Calculated properties

crystal, space group, functional, result
orthorhombic CrMgS4V, Imma, r²SCAN, first-neighbor distance r(Mg–S) 2.42 Å; first-neighbor distance r(Cr–S) 2.43 Å; first-neighbor distance r(V–S) 2.44 Å
triclinic Au4MnPd7, P-1, r²SCAN, first-neighbor distance r(Mn–Pd) 2.76 Å; first-neighbor distance r(Pd–Pd) 2.77 Å; first-neighbor distance r(Pd–Au) 2.79 Å
rhombohedral Co4Ga3Mn, R-3m, r²SCAN, first-neighbor distance r(Co–Ga) 2.42 Å; first-neighbor distance r(Mn–Co) 2.49 Å
Mg7Rh, R-3m, r²SCAN, first-neighbor distance r(Mg–Rh) 2.73 Å; first-neighbor distance r(Mg–Mg) 2.79 Å